| Crystal | System | Theory | Remark | Result |
|---|---|---|---|---|
| cubic GaAs | nearest-neighbor $\mathrm{B_{Ga}}$–$\mathrm{H_{i}}$ pair, charge 0, C3v symmetry, local vibrational mode: the 2nd highest of 4, a bend or wag of H across its bond to B, 2-fold degenerate | HSE06 at r2SCAN's lattice | - | harmonic wavenumber for a supercell of 64 lattice sites with single-k-point sampling 792 cm⁻¹ |
| methylated a-SiO$_2$ representing SiOCH, with surface densities of 2.8 nm⁻² for Si-CH$_3$ and 1.4 nm⁻² for OH | reaction O-H* + SiH2I2 → O-SiHI2* + H2, 1.45 nm² supercell | rev-vdW-DF2//r2SCAN+rVV10 | not checked against measurements; one patch of a glass that a learned potential made; the slab may have a lower form | reaction energy from the separated reactants to the adsorbed products -1.28 eV; reaction energy from the separated reactants to the separated products -1.23 eV; byproduct desorption energy, E$_{des}$ 0.04 eV |